We ran B2GP-PLYP-D3(BJ)//ωB97X-D3(BJ) on gaseous RuO2I (name: iododioxoruthenium) (remark: not checked against measurements) and found that its vertical ionization energy is 9.60 eV and its adiabatic electron affinity is 3.19 eV.
We ran B2GP-PLYP-D3(BJ)//ωB97X-D3(BJ) on gaseous PCl2Br (name: bromodichlorophosphine) and found that its vertical ionization energy is 10.13 eV.